low-density amorphous structure of InGaZnO4 at 5.53 grams per cubic centimetre, O atom (bonded to 1 In, 1 Ga and 1 Zn; to 1 In, 1 Ga and 2 Zn without the defect; 3.11 Å from the defect) at an O vacancy with one H 2.2 Å away (charge -1; as H on metal; the missing O was bonded to 2 In and 1 Ga; the metals nearest to the vacant site are In at 1.4 Å, In at 1.9 Å, Ga at 2.9 Å, Zn at 3.0 Å and Ga at 3.1 Å)
functional: r2SCAN
remark: such values missed their lab check; a learned potential made the glass; it may ionize in a larger cell; metals trap two of the electrons, and in HSE06 such forms are almost never as stable as charge +1
quadrupole coupling C_Q of ¹⁷O: 3.86 MHz
field-gradient asymmetry η: 0.25

NH2/NH-terminated β-Si3N4(0001) (6.0 and 6.0 nm⁻², respectively), reaction N-H* + TiF4 → N-TiF3* + HF (first ligand exchange), in-plane supercell area of 1.50 nm²
functional: transition-state theory on HSE06-D3(BJ)//r2SCAN+rVV10
remark: r2SCAN+rVV10 missed its lab check on barriers; the products lie above the transition state
log10 of the rate of crossing the barrier in s⁻¹ (from the gas at 1 Torr, per free site, 300 °C): 0.7
log10 of the rate of crossing the barrier in s⁻¹ (from the gas at 1 Torr, per free site, 400 °C): 0.9
log10 of the rate constant of crossing the barrier in s⁻¹ (from the adsorbed state, 100 °C): -3.3
log10 of the rate constant of crossing the barrier in s⁻¹ (from the adsorbed state, 200 °C): 0.2
log10 of the rate constant of crossing the barrier in s⁻¹ (from the adsorbed state, 300 °C): 2.5
log10 of the rate constant of crossing the barrier in s⁻¹ (from the adsorbed state, 400 °C): 4.1

H2F3⁻-mediated Si–O bond scission in the SiO2 model cluster Si(OH)F2-OSi(OH)3 in water, with 3 extra explicit water molecules and 1 M etchant, via an associative route
functional: r2SCAN-D4/SMD//B3LYP-D4
remark: this method missed its lab check
Gibbs energy of the reactant complex relative to the separated reactants (25 °C): -20.2 kJ/mol
Gibbs energy of the first transition state relative to the separated reactants (Si-F forms, 25 °C): 4.5 kJ/mol
Gibbs energy of the first intermediate relative to the separated reactants (adduct, 25 °C): -17.4 kJ/mol
Gibbs energy of the second transition state relative to the separated reactants (H transfer, 25 °C): -13.0 kJ/mol
Gibbs energy of the second intermediate relative to the separated reactants (adduct, 25 °C): -24.6 kJ/mol
Gibbs energy of the third transition state relative to the separated reactants (Si-F forms and H transfer, 25 °C): -1.7 kJ/mol

single interstitial Cd atom in a-Si3N4, charge +1, Fermi level at the gap centre, ⟨lowest-energy site⟩ averaged over the simulation cells
functional: HSE06 on r2SCAN geometries
remark: not checked against measurements; a learned potential made the glass; the guest binds to a flaw of the glass in some cells; charge or spin leaves the guest in some cells
solution energy (against a free Cd atom): 0.99 eV

Fe3 cluster adsorbed on monolayer WS2, before reaction with the surface
functional: r2SCAN+rVV10
remark: this method missed its lab check; rests on an intact structure that is metastable against reacting with the surface; the flat form isn't level
energy of the heaped or upright form less the flat-lying form: 0.06 eV

silicon (Fd-3m, #227), lithium interstitial at the extrinsic Frank partial, Burgers vector 1/3⟨111⟩, line along ⟨110⟩, fault plane (111), core structure: 5/7 ring, with every atom fourfold, one defect per 15.4 Å of line
functional: HSE06 on r2SCAN geometries
remark: not checked against measurements
most stable charge state (at the core, Fermi level at mid-gap): 1 e
most stable charge state (in the bulk, Fermi level at mid-gap): 1 e

reaction Ni(Me-amd)2(g) + 2 Al(CH3)3(g) → Ni(s) + 2 Al(Me-amd)(CH3)2(g) + C2H6(g), Me-amd: N,N'-dimethylacetamidinate
functional: optB88-vdW//rev-vdW-DF2
remark: this method missed its lab check, putting depositions too far uphill
electronic reaction energy: -4.55 eV
reaction free energy with each gas at 1 bar (200 °C): -4.14 eV
reaction free energy with each gas at 1 bar (300 °C): -4.08 eV
reaction free energy with each gas at 1 bar (400 °C): -4.02 eV

palladium silicide (P-62m, #189), vacancy-assisted Mn migration, substitutional on the Pd site, paired with V_Pd
functional: r2SCAN
Bader charge of Mn (in the lowest state): 0.94 e
magnetic moment of Mn (in the lowest state): 4.05 μB
relaxation volume (in the lowest state): -5.1 Å³
shortest Mn-Pd distance (in the lowest state): 2.76 Å
shortest Mn-Si distance (in the lowest state): 2.76 Å

amorphous In-Zn oxide (In:Zn = 1:2), O atom (bonded to 3 In and 1 Zn; 2.95 Å from the defect) at an O vacancy (charge 0; the missing O was bonded to 2 In and 2 Zn; nearest metals In at 1.8 Å, Zn at 1.8 Å, Zn at 2.5 Å, In at 2.7 Å and Zn at 3.1 Å)
functional: r2SCAN
remark: such values missed their lab check; a learned potential made the glass
quadrupole coupling C_Q of ¹⁷O: -1.74 MHz
field-gradient asymmetry η: 0.82

SiO2 on GaN(1-100), Si atom (bonded to 4 O at 1.60 to 1.75 Å; 2.7 Å from the defect's centre; 2.7 Å into the amorphous SiO2 from the interface) at an O vacancy (charge +2; 4.3 Å into the amorphous SiO2 from the interface) in a stack
functional: PBEsol ΔSCF on HSE06 geometries
remark: atoms' shifts narrowly missed their lab check; one small model of the interface; the frozen core made Si's shifts 12% too large in test molecules
core-level Si 2p binding-energy shift (relative to the same atom without the defect): 1.50 eV
initial-state part of the Si 2p shift (relative to the same atom without the defect): 1.67 eV
final-state (screening) part of the Si 2p shift (relative to the same atom without the defect): -0.17 eV

shorted capacitor of tetragonal (P42/nmc) HfO2 (100) between O-ended RuO2(100) electrodes, 8 cation planes thick, clamped to the polar phase's lattice, pseudocubic indices, fourfold axis in the plane along the polar phase's long axis, rutile RuO2 strained to fit the film, abrupt single-domain model, at the wider of its two interfaces
functional: r2SCAN+rVV10
remark: not checked against measurements; the film's middle turned polar; an electrode reconstructed; the film reconstructed here
areal density of contacts from the film's Hf to the electrode's Ru: 19.1 per nm²
shortest length of contacts from the film's Hf to the electrode's Ru: 2.88 Å
mean length of contacts from the film's Hf to the electrode's Ru: 3.47 Å

WSe2 multilayer of 6 layers in the AbA BcB AbA CaC AbA BcB stacking order, stacking sequence read from the bottom up, capital letters denote anions
functional: HSE06 on r2SCAN+rVV10 geometries
remark: not checked against measurements
valence band maximum relative to the vacuum above (at Γ): -5.268 eV
share of the valence band maximum on layer 1 from the bottom: 7 %
share of the valence band maximum on layer 2 from the bottom: 30 %
share of the valence band maximum on layer 3 from the bottom: 32 %
share of the valence band maximum on layer 4 from the bottom: 19 %
share of the valence band maximum on layer 5 from the bottom: 10 %

amorphous multicomponent oxide with In, Ga and Zn cations in a mole ratio of 3:1:1, In atom (bonded to 5 O; 2.68 Å from the defect) at interstitial H (charge -1; as a hydroxyl; nearest metals In at 2.4 Å, In at 2.7 Å, In at 2.7 Å, In at 3.0 Å and Ga at 3.2 Å)
functional: r2SCAN
remark: not checked against measurements; a learned potential made the glass; the structure isn't a minimum in HSE06; it may ionize in a larger cell; metals trap two of the electrons, and in HSE06 such forms are almost never as stable as charge +1; without the cell's charged background, about 0.2 eV higher per unit of positive charge; with the core hole its sign may differ
initial-state In 1s binding-energy shift (relative to its element's mean in the defect-free film): 0.22 eV
initial-state In 1s binding-energy shift (relative to the same atom without the defect): 0.23 eV

gaseous Mg(C6H8B)2 (C6H8B has SMILES CB1C=C[CH-]C=C1), from the crystal with space group P21/c, 2 formula units per primitive cell
functional: rev-vdW-DF2
dipole moment: 0.00 D
mean Mg-B bond length: 2.445 Å
mean Mg-C bond length: 2.414 Å

gas-phase formation of GaH2(C2H5) and BH2CH2CH3 from GaH(C2H5)2 and BH3 via ligand exchange
functional: ωB97X-D3(BJ)
Ga-H distance (new bond in the first product): 1.57 Å
Ga-H Mayer bond order (new bond in the first product): 0.95
Hirshfeld charge on the Ga in the first product: 0.42 e
B-C distance (new bond in the second product): 1.56 Å
B-C Mayer bond order (new bond in the second product): 1.10
Hirshfeld charge on the B in the second product: 0.17 e

Si-doped AlN (P63mc, 1.39% of Al sites substituted, 6.7×10²⁰ cm⁻³), neutral dopants repeated periodically, r2SCAN lattice constants of the undoped host, site symmetry m (Cs), SOC neglected
functional: LAK on r2SCAN geometries
remark: not checked against measurements; another form is close in energy, and other methods may prefer it
shift on doping of the lowest level into which the conduction band edge splits (majority spin): -1.205 eV
spectral weight of the lowest level into which the conduction band edge splits (majority spin): 9 %
shift on doping of the second-lowest level into which the conduction band edge splits (majority spin): 0.027 eV
spectral weight of the second-lowest level into which the conduction band edge splits (majority spin): 89 %

the aqueous cleavage of the Si-C bond of SiF3-CH2Cl (a cluster model of a low-k film, as made or after a plasma) by acid hydrolysis with H3O⁺, 3 further explicit waters, etchant at 1 mol/L, associative path
functional: PBE0-D3(BJ)/SMD//B3LYP-D4
remark: this method missed its lab check; probably too high, as the hydronium must stay beside the bond
Gibbs energy barrier at 25 °C (largest rise from the reactants or any minimum reached first): 174.0 kJ/mol
log10 of the Eyring rate per bond in s⁻¹ (25 °C, 1 mol/L of etchant): -17.7

clean Cu(111), C atom (bonded to 3 H and C; 3.5 Å above the adsorbate-free surface's top heavy atom; one of 2 alike) of intact adsorbed dicobalt hexacarbonyl tert-butylacetylene, coverage = 0.67/nm2
functional: r2SCAN+rVV10
remark: partly dissociated, with a bond stretched by over 18%
shortest bond length C-H: 1.09 Å
longest bond length C-H: 1.10 Å
bond length C-C: 1.53 Å

clean GaP(110), etch step (*Br)(*P)GaBr2 → the surface without it + GaBr3(g) (GaBr3 leaving; once the site has reacted with 3 Br2), surface area of 1.25 nm² per cell
functional: ωB97M-V//r2SCAN+rVV10
remark: not checked against measurements; no saddle was found
activation barrier: 1.16 eV
overall barrier (largest rise from any state to a later one, desorption included): 1.16 eV

Fe_2 on F-terminated TiN(111), F filling every site of the next N layer, lowest total energy among the structures sampled, no cluster-surface reaction
functional: r2SCAN+rVV10
remark: this method missed its lab check; rests on an intact structure that is metastable against reacting with the surface; an idealized termination
binding energy per atom against isolated adatoms (positive if bound): 0.61 eV
energy to detach one atom as an isolated adatom: 1.21 eV
energy per atom relative to the bulk metal: 3.70 eV
binding energy per atom against free atoms (positive if bound): 1.19 eV

4H-silicon carbide (P63mc, #186), Mg–N defect pair (Mg_{Si}–N_{C}), 4H polytype, charge +1, spin 1, on the hexagonal site of C and the quasi-cubic site of Si, about Cs symmetry, nucleus: N with 3 Si at 1.83 Å and 1 Mg at 2.04 Å, part of the defect, 3.48 Å from the atom with the most spin
functional: HSE06
principal ¹⁴N hyperfine value (smallest in size): -0.41 MHz
principal ¹⁴N hyperfine value (middle in size): -0.44 MHz
principal ¹⁴N hyperfine value (largest in size): -0.83 MHz
core-polarization part of the isotropic ¹⁴N hyperfine coupling: -0.15 MHz

interstitial-type O defect near the boundary of non-crystalline HfO2 on non-crystalline Al2O3, 3.2 Å into the amorphous HfO2 from interface 2, bonded to 1 Al + 1 Hf + 1 O at charge +2, bonded to 1 Al + 2 Hf at charge -2, Fermi level at the VBM of amorphous HfO2, against O2 molecules
functional: r2SCAN
remark: one site in one model; its depth differs with its charge; not checked against measurements
formation energy (charge -2): 2.70 eV

a Ge dangling bond (backed by three Ge) with As in place of the Ge near the interface of GeO2 on Ge(001), 1.4 Å into the Ge from interface 2
functional: HISS
remark: one site in one model; shallow levels aren't counted
stable charge across the gap of Ge: 0.00 e

thermal ALD of Mo on Mo(321) from MoO2(acac)2, then O2, then H2, doses: 10 Pa for 2 s then 100 Pa for 10 s then 100 Pa for 10 s, with 5 s purges, acac: acetylacetonate
functional: a mean-field microkinetic model on r2SCAN+rVV10//rev-vdW-DF2 (worse than guessing on published processes)
remark: this model missed its lab check; every site acts as a step edge in the model; the precursor already loosens a ligand as it lands; the model has no sink for the precursor's carbon, so any that stays limits growth; saturation is unsure, as dense layers rebuild the surface; no growth of Mo, with solid MoO2 favoured; that may be false, as this functional puts deposition too far uphill
net Mo growth per cycle (100 °C): 0.00 atoms/nm²
net Mo growth per cycle (200 °C): 0.00 atoms/nm²
net Mo growth per cycle (300 °C): 0.00 atoms/nm²
net Mo growth per cycle (400 °C): 0.00 atoms/nm²

reaction NiCp(NO)* → Ni(NO)* + (Cp)* on Ni-terminated δ-Ni2Si(100) (axes b < a < c) precovered with 7.6 H per nm², in-plane cell area 1.05 nm²
functional: RPBE//rev-vdW-DF2
remark: the barrier may be too high, as the path starts above the reactants' lowest state; the layer rearranges into a higher form than its reference, and a lower one may exist
energy of the transition state relative to the gas-phase reactant: 1.07 eV

amorphous indium gallium zinc oxide (In:Ga:Zn = 5:1:3 in atomic ratio) with interstitial chlorine, for EF at the CB minimum and ½Cl2 as the reservoir, at the position where Cl settles at charge -1 as chloride, with bond distances to In of 2.75, 2.77 and 2.81 Å
functional: HSE06
remark: a learned potential made the glass; not checked against measurements; one site in one model; includes a lasting rearrangement of the glass
formation energy (charge -1): -1.37 eV

TaN(111)/t-HfO2(100)/TaN(111) capacitor (P42/nmc film, Ta-terminated electrodes) under short-circuit boundary conditions, 8 cation monolayers, lattice of the polar phase, pc indices, fourfold axis in the plane, pointing along the polar phase's long axis, NaCl-structure TaN pseudomorphically strained to the film, abrupt interfaces, one domain
functional: LDA on r2SCAN+rVV10 geometries
remark: not checked against measurements; an electrode reconstructed
out-of-plane electric field in the film (magnitude): 0.0 MV/cm

HCHO adsorbed on the Rh(111) surface precovered with 3.0 × 10^14 CH2CHCH2/cm², in-plane cell area 1.01 nm²
functional: optB88-vdW//rev-vdW-DF2
remark: the same calculation in rev-vdW-DF2 missed its lab check on clean surfaces
adsorption energy (negative if bound): -1.10 eV
change in adsorption energy from the clean surface (positive if weaker): 0.01 eV

wurtzite zinc(II) oxide, substitutional Li impurity at the Zn site (Li_{Zn}), charge -1, C3v symmetry, local vibrational mode: the highest of 2, 2-fold degenerate, in a phonon gap
functional: RPBE at r2SCAN's lattice
remark: its lab check passed, but had no case like this
harmonic wavenumber: 353 cm-1

I-doped InGaZnO4 (R3m, 1.56% of O sites, 7.7×10²⁰ cm⁻³), Ga and Zn in separate layers, periodic neutral dopants, site beside 1 Ga and 3 Zn, undoped r2SCAN lattice, no SOC
functional: r2SCAN
remark: not checked against measurements
Fermi level above the conduction band edge: 1.021 eV

wurtzite aluminum nitride, Mg–Ti defect pair (Mg_{Al}–Ti_{Al}), charge +1, spin 1/2, about Cs symmetry, nucleus: Al with 4 N at 1.87 to 1.91 Å, 1.91 Å from the atom with the most spin, mean of 2 alike
functional: PBEsol on HSE06 geometries
remark: the isotropic part lacks core polarization
isotropic ²⁷Al hyperfine coupling a: -15.6 MHz
axial ²⁷Al hyperfine coupling b (A∥ = a + 2b): 0.45 MHz

Sr-Ge co-doped wurtzite AlN with 25% Sr and 25% Ge on the cation sites, fully relaxed, single Al24Sr12Ge12N48 SQS
functional: LDA
longitudinal sound speed along c at open circuit: 7.51 km/s